Calculated properties

4H-SiC, Rh on the Si site (Rh(Si)), on the hexagonal site of Si, net spin 0 μB at charge +1 and 1 μB at charge 0 by r2SCAN → ΔQ in the one-dimensional configuration coordinate diagram (+1/0) 0.67 amu^½ Å, largest single-atom relaxation between charge states +1 and 0 0.09 angstrom